monoclinic ZrBrClI₂ in C2 by r2SCAN0 (remark: doubtful: it includes the strain energy of another functional's geometry) => energy of mixing from ZrBr2I2 and ZrCl2I2 in the C2/c structure 0.479 meV/atom
triclinic Zr₂BrCl₃I₄ in P1 by LDA (remark: doubtful: it includes the strain energy of another functional's geometry) => energy of mixing from ZrBr2I2 and ZrCl2I2 in the C2/c structure 0.650 meV/atom
triclinic Zr₂Br₃ClI₄ in P1 by LDA (remark: doubtful: it includes the strain energy of another functional's geometry) => energy of mixing from ZrBr2I2 and ZrCl2I2 in the C2/c structure 0.923 meV/atom